DFT results

Ga$_3$As$_2$Sb (P$\bar{3}$m1, #164) by DFT (r2SCAN) → crystal density 6.479 g/cm^3, average nearest-neighbor distance 2.666 angstrom, lattice parameter a 3.808 angstrom, c lattice constant 9.812 angstrom, mean distance between the gallium site and the 6 closest atoms 2.747 angstrom